Calculated properties

Al(hfac)(CH3)2 adsorbed on Rh(211), hfac: hexafluoroacetylacetonate
functional: detailed balance with unit sticking on rev-vdW-DF2
remark: this method missed its lab check on binding energies; some starts fell apart, so it may be short-lived
log10 k_des(200 °C) in s⁻¹: -9.1
log10 k_des(300 °C) in s⁻¹: -4.1
log10 k_des(400 °C) in s⁻¹: -0.6

an isolated pair of neutral Y and Ag atoms, lowest electronic state found, head-on collision, by centre-of-mass energy
functional: scalar-relativistic Hartree-Fock
remark: not checked against measurements
distance of closest approach at 1000 eV: 0.683 angstrom
distance of closest approach at 3000 eV: 0.4814 angstrom

phosphorus- and nitrogen-doped TiO2 anatase (2 P in place of titanium and 2 N in place of oxygen in 8 formula units), lowest in energy of the arrangements tried, cell shape and volume relaxed, space group P21, parent anatase cell axes with a ≤ b
functional: GGA-PBEsol
remark: the same calculation in PBEsol on the r2SCAN+rVV10 structure missed its lab check
optical dielectric constant along the a axis: 5.91
bb component of the electronic dielectric tensor: 5.91
ε^∞_cc: 5.23

MgZn2-type Au2K, cell and coordinates from the r²SCAN meta-GGA
functional: r²SCAN
⟨v_F⟩: 9.81 ×10⁵ m/s

amorphous In-Ga oxide (In:Ga = 3:1), Ga atom (bonded to 4 O; 2.88 Å from the defect) at interstitial H (charge -1; as a hydroxyl; nearest metals In at 2.4 Å, In at 2.5 Å, In at 2.6 Å, Ga at 2.9 Å and In at 2.9 Å)
functional: LAK on r2SCAN geometries
remark: such values missed their lab check; a learned potential made the glass; it may ionize in a larger cell; metals trap two of the electrons, and in HSE06 such forms are almost never as stable as charge +1
⁷¹Ga NMR quadrupolar coupling parameter C_Q: -16.0 MHz

clean (110) surface of molybdenum, reaction SiH3(NiPr2) → SiH2(NiPr2)* + H* (SiH3(NiPr2) = (diisopropylamino)silane) at a full inhibitor layer of butanethiol (bound by BuSH → C4H9S* + ½ H2; 5.9 per nm²), less one molecule per cell,, 1.54 nm² supercell, gas pressure 10 Pa
functional: transition-state theory on optB88-vdW//r2SCAN+rVV10
remark: not checked against measurements; from a constrained structure, not a true saddle; other bonds change too; the top may be a constrained point on the way into the layer; with estimated vibrations
decadic logarithm of the reverse reaction rate constant, k in s⁻¹, at 250 °C: 3.6

atomic hydrogen adsorbed on ruthenium (0001) with CN preadsorbed at 2.5 per nm², slab area 1.59 × 10⁻¹⁴ cm² per cell
functional: rev-vdW-DF2
Bader charge on the adsorbate (net): -0.25 e
Δφ on adsorption: 0.01 eV
highest harmonic vibrational frequency of the adsorbate: 1113 cm^-1

gas-phase dissociation SnCl4(NMe3) → SnCl4 + NMe3
functional: r2SCAN-D4//ωB97X-D3(BJ)
remark: not checked against measurements
BDE at 0 K: 0.80 eV

the Σ21 (4-21)[11-2] symmetric tilt grain boundary in rock-salt MgO
functional: r²SCAN
remark: from thin grains and few k-points, so it can be tenths of an eV off
highest filled level measured from the bulk valence band maximum: 0.10 eV
energy of the lowest empty state relative to the bulk conduction-band edge: -1.55 eV

supported Ru_4 cluster on hydroxylated α-Al2O3(0001) at a bridging-OH density of 15.3 nm⁻², most stable cluster geometry obtained, surface reaction not included
functional: HSE06+D3(BJ)//r2SCAN+rVV10
remark: the same calculation in r2SCAN+rVV10 missed its lab check; its magnetic state differs between methods; the flat form isn't level
per-atom atomisation energy of the adsorbed cluster into gas-phase atoms, leaving the clean slab: 2.56 eV
energy to split into supported clusters of 2 and 2 atoms: 2.57 eV

wet-etch step in which aqueous HF2⁻ breaks the Ga-O bond of the Ga2O3 cluster model Ga(OH)F(H2O)-OGa(OH)2(H2O), extra explicit waters: 3, etchant: 1 M, path: new group binds to the metal first
functional: r2SCAN-D4/SMD//B3LYP-D4
remark: this method missed its lab check; the change with temperature is unreliable; the metal has fewer neighbors than in many solids, so may react far more easily than its film; the metal may hold too few waters; ωB97M-V's barriers on metals are below measured ones; forms with a further bridge, which can be much lower, were left out
base-10 logarithm of the per-bond Eyring rate in s⁻¹ at 80 °C and an etchant concentration of 1 mol L⁻¹: 7.9

dissociation of SbOBr3 into SbOBr2 and Br in the gas phase
functional: PBE0-D3(BJ)//ωB97X-D3(BJ)
remark: not checked against measurements
BDE at 0 K: 2.13 eV

tetragonal Al3Nb [I4/mmm, no. 139], D0₂₂ phase
functional: r²SCAN
Bader charge of Nb (on the site beside 12 Al): -0.64 e
Bader charge of Al (on the site beside 4 Nb and 8 Al): 0.34 e

the aqueous conversion of [Ru(C2H7O7P2)(H2O)5]²⁺ (octahedral, doublet, ligand bound by 1 phosphoryl O, protonated at alcohol O and phosphoryl O ×3) to [Ru(C2H7O7P2)(H2O)4]²⁺ (octahedral, doublet, ligand bound by 2 phosphoryl O, protonated at alcohol O and phosphoryl O ×3), balanced by liquid water; ligand, in any protonation state: 1-hydroxyethane-1,1-diphosphonate
functional: ωB97M-V/SMD//B3LYP-D4 with no outer waters
remark: not checked against measurements
standard Gibbs free energy change at 25 °C: -5.0 kJ/mol

surface reaction SiCl2CH3_ads → CH3_ads + SiCl2_ads on TaSi2(10-12), Si termination
functional: harmonic transition-state theory on optB88-vdW//rev-vdW-DF2
remark: the same calculation in rev-vdW-DF2 missed its lab check on barriers
log10 of the forward rate coefficient in s⁻¹ at 200 °C: 3.2
log10 of the forward rate coefficient in s⁻¹ at 300 °C: 4.8
log10 of the forward rate coefficient in s⁻¹ at 400 °C: 5.9
log10 k_b (s⁻¹ per site, unit coverages) at 300 °C: 6.2

gaseous HfCl2(OH)2⁻, doublet, anion of: dichlorodihydroxohafnium
functional: ωB97X-D3(BJ)
ZPE correction: 0.730 eV
lowest harmonic wavenumber ν̃_min: 48 cm^-1
maximum harmonic wavenumber ν̃_max: 3950 cm^-1

one Co adatom on unpassivated Ge(100) with buckled Ge–Ge dimers in a p(2×2) arrangement, any adsorbate–surface reaction included
functional: HSE06+D3(BJ)//r2SCAN+rVV10
remark: the same calculation in r2SCAN+rVV10 missed its lab check; an atom lies within the surface; it reacts with the surface, and a lower structure may well be missing
binding energy relative to the free atom (positive = bound): 1.57 eV

amorphous InGaZnO4, In atom (neighbours O at 2.07, 2.10, 2.13, 2.20, 2.28 and 2.62 Å; nearest metal Zn at 3.02 Å; 5.27 Å from the defect) at an O vacancy (charge +1; the missing O was bonded to 1 In, 1 Ga and 1 Zn; nearest metals Zn at 1.9 Å, Ga at 2.0 Å, In at 2.6 Å, Ga at 2.6 Å and In at 2.9 Å)
functional: HSE06 on r2SCAN geometries
remark: a learned potential made the glass; it may ionize in a larger cell; this form is never the stable one in HSE06
s contribution to the local spin moment in the PAW sphere: 0.005 electrons
atomic p spin population (PAW sphere): 0.002 electrons
d contribution to the atomic spin moment inside the PAW sphere: 0.001 electrons

unsupported (0001) nanosheet of 10 cation layers taken from the wurtzite polymorph of AlN (P6_3mc), (2×2) surface cell of 33 Å², F⁻ added to the positive face and H⁺ to the negative face, 3 of each
functional: r2SCAN on r2SCAN+rVV10 geometries
remark: not checked against measurements
specific surface energy (mean of both faces, relative to the crystal and free HF at 0 K): -0.08 J/m2
relative energy (bulk P63mc wurtzite plus free HF at 0 K set to zero): -8.4 meV per cation
ΔE_rxn per pair of charges added to the faces (clean-slab reference, HF consumed, exothermic if negative): -5.628 eV

TiO2 in the rutile structure, (101) film at -3% biaxial strain, space group P21/c, the ideal rutile cell's axes
functional: GGA-PBEsol
remark: the same calculation in PBEsol on the r2SCAN+rVV10 structure missed its lab check
optical dielectric constant along the a axis: 7.62
bb component of the electronic dielectric tensor: 7.48
ε^∞_cc: 8.69

polar orthorhombic (Pca21) HfO2 with Sc on 12.5% of the cation sites and compensating vacancies on 3.12% of the O sites, stress-free, one quasi-random Hf28Sc4O62 cell, lowest unconstrained path found for polarization reversal in 32 formula units
functional: r2SCAN+rVV10
cell volume per cation at the saddle point: 32.75 Å^3
calculated band gap (at the transition state): 4.79 eV

nonpolar o-phase (Pbcn) ZrO2 (100) film with 6 layers of metal ions and vacuum on both sides, orientation given for a 5.0 × 5.6 × 5.2 Å bulk cell, each surface carrying 2 adsorbed H2O per 29 Å²
functional: r2SCAN+rVV10
remark: not checked against measurements; the Pbcn crystal isn't quite a minimum; sensitive to the arrangement of H; the k-mesh can miss a band edge
mean IE of the two faces: 6.13 eV
χ (mean of both faces): 1.29 eV
calculated band gap (counting any surface states): 4.85 eV

otherwise H-covered Si(110), band of the antisymmetric deformation of SiH3 bonded to Si (2 modes per cell) at the reacting site before the step SiH3* → SiH* + H2(g) (at two bonded surface atoms (Si-SiH3 and Si-H)), 1.3 nm² cell
functional: rev-vdW-DF2
remark: not checked against measurements
I_IR per cell (E ⊥ surface): 2.8 km/mol

a-InGaZnO (In:Ga:Zn = 3:1:1), Zn atom (bonded to 4 O; 3.60 Å from the defect) at an O vacancy (charge 0; the missing O was bonded to 3 In; nearest metals In at 1.7 Å, In at 1.8 Å, In at 2.2 Å, In at 3.2 Å and Ga at 3.6 Å)
functional: HSE06 on r2SCAN geometries
remark: such values missed their lab check; a learned potential made the glass
⁶⁷Zn quadrupole coupling constant (C_Q): 22.8 MHz

Ti at the Σ11 STGB (boundary plane (113), tilt axis [1-10]) in fcc Al, boundary loaded with 1.08 solute atoms per nm²
functional: GGA-PBEsol
remark: the same calculation in r2SCAN missed its lab check
E_seg at the most stable site (reference: most stable site in bulk Al, negative = bound): -0.06 eV

gas-phase dissociative ionization e⁻ + TaCl4(NHtBu) → TaCl4 + NHtBu⁺ (rearranged) + 2 e⁻
functional: r2SCAN-D4//ωB97X-D3(BJ)
remark: not checked against measurements
thermodynamic threshold (T = 0 K): 8.40 eV

superlattice of alternating rutile TiO2 and GeO2 layers in the (110) orientation, 2 and 2 cation planes in turn, stress-free, space group Pmma, the ideal rutile cell's axes a ≤ b
functional: PBEsol on r2SCAN+rVV10 geometries
remark: this method missed its lab check
optical dielectric constant along the a axis: 5.71
bb component of the electronic dielectric tensor: 5.71
ε^∞_cc: 6.79

isolated neutral N–O diatomic system, most stable electronic state found
functional: scalar-relativistic r2SCAN
energy gap between the two lowest electronic configurations found at 0.05 Å: 0.02 eV
energy gap between the two lowest electronic configurations found at 0.1 Å: 0.70 eV
energy gap between the two lowest electronic configurations found at 0.125 Å: 0.13 eV
energy gap between the two lowest electronic configurations found at 0.15 Å: 0.25 eV
energy gap between the two lowest electronic configurations found at 0.2 Å: 0.70 eV
energy gap between the two lowest electronic configurations found at 0.25 Å: 0.91 eV

a-ZrO2 overlayer on an a-SiO2 underlayer, the stack's interface 1
functional: r²SCAN
remark: one small model of the interface; the same calculation in HSE06 missed its lab check
E_V(a-ZrO2) − E_V(a-SiO2): 0.66 eV
ΔE_C = E_C(a-SiO2) − E_C(a-ZrO2): 1.71 eV

COH* dissociation into OH* and C* on the Si-terminated NiSi2(111) surface
functional: RPBE//rev-vdW-DF2
remark: not checked against measurements
Δ_rE for separately adsorbed species: -0.87 eV

gaseous ClO, name: chlorine monoxide
functional: PBE0-D3(BJ)//ωB97X-D3(BJ)
remark: not checked against measurements
vertical IE: 10.96 eV
vertical electron affinity (VEA): 1.94 eV
vertical photodetachment energy of the anion: 2.21 eV

threefold-coordinated C atom (Si_3≡C•) near the interface of SiO2 on polar 4H-SiC faces, 0.9 Å inside 4H-SiC from interface 2, SiO2/4H-SiC on the (000-1) C face
functional: r²SCAN
remark: one site in one model; the same calculation in HSE06 failed its lab check
0/-1 trap level above the valence band edge of 4H-SiC: 1.45 eV